crystal	symmetry	case	method	remark	result
amorphous form of In₂O₃	-	O atom (neighbours In at 2.09 Å (which has 4 O), In at 2.19 Å (5 O), In at 2.37 Å (6 O), In at 2.46 Å (6 O); 2.35 Å from the defect) at an O vacancy (charge +1; the missing O was bonded to 4 In; nearest metals In at 2.0 Å, In at 2.2 Å, In at 2.3 Å, In at 2.7 Å and In at 3.4 Å)	HSE06 on r²SCAN geometries	not checked against measurements; a learned potential made the glass; it may ionize in a larger cell; this form is never the stable one in HSE06	isotropic component of the ¹⁷O hyperfine tensor -39.0 MHz; smallest-magnitude principal value of the ¹⁷O hyperfine tensor -30.1 MHz; oxygen-17 principal hyperfine parameter A of intermediate magnitude -30.2 MHz; ¹⁷O hyperfine tensor eigenvalue of greatest magnitude -56.8 MHz
the reaction MoO(N(CH3)2)* → Mo(N(CH3)2)* + O* on Mo(321)	-	-	r²SCAN+rVV10//rev-vdW-DF2	the same calculation in rev-vdW-DF2 missed its lab check	activation energy (E_a) relative to the adsorbed reactant state 0.66 eV
H-terminated Si₀.₅Ge₀.₅(100)-(2×1) (one H per dimer atom)	-	C atom (in CF2; bonded to 2 F, and to Si and Ge of the surface) of reacted CF2 (inserted into a surface Ge-Si bond), coverage 0.82 × 10¹⁴ cm⁻²	PBEsol ΔSCF on r²SCAN+rVV10 geometries	one random arrangement of the alloy; other products may be lower	C 1s core ionization energy (relative to the vacuum level of the surface with no adsorbate, calibrated using one experimental peak) 292.17 eV
low-density amorphous InGaZnO₄ (5.53 g/cm³)	-	O atom (bonded to 1 In and 2 Ga; 3.01 Å from the defect) at an O vacancy (charge +2; the missing O was bonded to 1 In, 1 Ga and 1 Zn; nearest metals Ga at 2.0 Å, Zn at 2.1 Å, In at 2.3 Å, Ga at 2.6 Å and Ga at 3.3 Å)	r²SCAN	such values missed their lab check; a learned potential made the glass; includes a lasting rearrangement of the glass	¹⁷O NMR quadrupolar coupling parameter C_Q 6.10 MHz; asymmetry parameter η of the electric field gradient tensor 0.23
Be-Si codoped zincblende AlN with 12.5% and 12.5% of the cations replaced, respectively	-	no applied stress, one SQS realization with cell contents Al₃₆Be₆Si₆N₄₈	HSE06 on r²SCAN+rVV10 geometries	not checked against measurements	valence band offset relative to the wurtzite phase (anion-aligned) -0.34 eV; CBO with respect to the wurtzite phase (anion-aligned, positive if higher than in wurtzite) -1.34 eV
periclase (MgO)	-	Ni atom occupying a Mg lattice site (NiMg)	HSE06	a further charge may be stable; this method missed its lab check	most positive thermodynamically stable charge state 2 e; lowest stable charge state q -1 e
Sr-substituted wurtzite ZnO (8.33% cation-site substitution)	-	no applied stress, one SQS realization with cell contents Zn₄₄Sr₄O₄₈	PBEsol	not checked against measurements	cell length a 3.289 Å; c 5.257 Å
gaseous Hf(MeCp)2Me(OMe)	-	name: methoxo(methyl)bis(methylcyclopentadienyl)hafnium	r²SCAN-D4//ωB97X-D3(BJ)	not checked against measurements; more diffuse functions might bind the anion more; the ion is at best metastable	electron affinity E(optimized neutral) − E(optimized anion) -0.23 eV; E(neutral) − E(anion) at the anion's equilibrium geometry 0.21 eV
SiF₄_ads → SiF₃_ads + F_ads on silicon-terminated TaSi₂(101̄2)	-	-	optB88-vdW//rev-vdW-DF2	not checked against measurements	reaction energy at infinite separation of the adsorbed species -0.25 eV
4H-SiC	-	Pdᵢ migration, path: the lowest for long-range travel within one plane, charge 0	r²SCAN	a rival form or path lies close; not checked against measurements	migration volume (positive if pressure raises the barrier) 2.5 Å³; strain derivative of the migration barrier for biaxial strain in the (001) plane (tensile positive) -35 meV/%; minimum strain derivative of the migration barrier over orientations, uniaxial stress along [100] (tensile strain positive) -121 meV/%; maximum strain derivative of the migration barrier over orientations, uniaxial stress along [100] (tensile strain positive) 135 meV/%
near-interface Ge dangling bond backed by three Ge, GeO₂ on Ge(001)	-	1.5 Å into the Ge from interface 2, total charge +1, reaction: Ge-H → bare Ge + H in a nearby bond	r²SCAN + harmonic transition-state theory	one path at one site in one model; a carrier stays in the bands, so the reacting atoms have another charge; only H's modes are counted; no tunnelling; not checked against measurements	forward-rate isotope ratio, H over D, at T = 125 °C 1.8; forward-rate isotope ratio, H over D, at T = 400 °C 1.6; ratio of reverse rate constants for H and D, k_r(H)/k_r(D), at 125 °C 1.5; ratio of reverse rate constants for H and D, k_r(H)/k_r(D), at 400 °C 1.4
alpha-Al2O3	R-3c	vacancy of O, in its lowest form at each charge	HSE06	not checked against measurements	P_min (q = 0), lowest principal value of the elastic dipole tensor P_ij (P > 0 for expansion) -3.6 eV; intermediate principal elastic dipole component, charge 0 (sign convention: positive = expansive) -1.2 eV; maximum eigenvalue of the elastic dipole tensor P_ij for q = 0 (positive = expansive) -0.4 eV
amorphous indium gallium zinc oxide with an atomic ratio of In:Ga:Zn = 5:1:6	-	O atom (of a hydroxyl; neighbours Zn at 1.96 Å (which has 4 O), Zn at 2.03 Å (5 O), In at 2.25 Å (5 O); H at 1.040 Å; 1.04 Å from the defect) at an O vacancy holding two H (charge +2; as one H on metal and a hydroxyl; the missing O was bonded to 1 In and 3 Zn; nearest metals Zn at 1.8 Å, In at 2.0 Å, Zn at 2.4 Å, Zn at 2.4 Å and In at 3.6 Å)	LAK ΔSCF on r²SCAN geometries	a learned potential made the glass; includes a lasting rearrangement of the glass; without the cell's charged background, about 0.2 eV higher per unit of positive charge	O 1s chemical shift in binding energy, referenced to the average of all O sites in the defect-free film 1.00 eV
gas-phase reaction GaH → Ga + H	-	-	a collision-limit estimate on ωB97M(2)//PBE0-D3(BJ)	not checked against measurements	log10(k∞,max/s⁻¹) at 200 °C -15.2; log10(k∞,max/s⁻¹) at 300 °C -9.9; log10(k∞,max/s⁻¹) at 400 °C -6.1
the gas-phase reaction AlEt2Cl → AlHEtCl + C2H4	-	-	r²SCAN-D4//PBE0-D3(BJ)	the same calculation in ωB97M-V missed its lab check; the saddle lies below the separated products	enthalpy of activation, ΔH‡, at T = 298 K for one step 120.9 kJ/mol
beta-Si₃N₄	P6₃/m, hexagonal	vacancy-H pair (V_N–Hᵢ), charge +2, on the N site with 3 Si at 1.73 Å, atom: N with 3 Si at 1.66 to 1.77 Å, 2.8 Å from the defect	HSE06 ΔSCF on r²SCAN geometries	such values missed their lab check	N 1s XPS chemical shift vs. the equivalent site in the defect-free crystal 1.75 eV; ΔE_B(N 1s) relative to the perfect-crystal N site average 1.85 eV